At the DFT-r2SCAN level, a (0 1 0)-oriented surface of CdGaON in Pca2_1 shows an ionization potential (IP) of 5.02 eV.
According to r²SCAN+rVV10, the (010) surface of LaMoO4 in P21/c has an ionization potential (IP) of 4.37 eV.
At the DFT-r2SCAN level, the (10-14) surface of CsK(ClO4)2 in R-3m shows an ionization potential (IP) of 7.56 eV.
According to r²SCAN+rVV10, a (10-14)-oriented surface of SrGa2P2 in R-3m has an ionization potential (IP) of 3.19 eV.
At the r²SCAN+rVV10 level, a (0001)-oriented surface of SrAl2S4 in R-3m shows an ionization potential (IP) of 5.76 eV.
According to DFT-r2SCAN, a (01-12)-oriented surface of MgCd2O3 in P-3m1 has an ionization potential (IP) of 5.04 eV.
At the DFT-r2SCAN level, a (11-20)-oriented surface of Ba2Mn2Bi2O in P6_3/mmc shows an ionization potential (IP) of 3.72 eV.
According to r²SCAN+rVV10, the (0001) surface of InGaSeS in P-3m1 has an ionization potential (IP) of 5.81 eV.
At the DFT-r2SCAN level, a (0 0 1)-oriented surface of CsBaNbS4 in P2_1/m shows an ionization potential (IP) of 4.64 eV.
According to DFT-r2SCAN, the (100) surface of Na2EuGeS4 in I-42m has an ionization potential (IP) of 4.04 eV.
At the r²SCAN+rVV10 level, the (100) surface of InSe2 in P21/c shows an ionization potential (IP) of 5.99 eV.
At the r²SCAN+rVV10 level, a (0 1 -1)-oriented surface of Au2SnF8 in P-1 shows an ionization potential (IP) of 9.18 eV.
According to r²SCAN+rVV10, a (11-20)-oriented surface of CdAlBiTe in R3m has an ionization potential (IP) of 4.97 eV.
At the DFT-r2SCAN level, the (001) surface of Bi3O2S3 in I4/mmm shows an ionization potential (IP) of 4.83 eV.
At the DFT-r2SCAN level, the (110) surface of BaVS3 in Cmc21 shows an ionization potential (IP) of 3.92 eV.
According to DFT-r2SCAN, a (1 3 0)-oriented surface of Mg2SiO4 in Cmc2_1 has an ionization potential (IP) of 5.56 eV.